V-Cr-Ru compound V3CrRu4 (No. 229) / PBEsol+SOC (remark: doubtful: the cell and its end members may not have kept one structure) / alloy formation enthalpy from the Pm-3m parent compounds VRu and CrRu -25.06 meV per atom